## Ga2Te5 (I4/m), +1% uniaxial strain along [100]
LDA results
remark: doubtful
m_e*: 0.18 m₀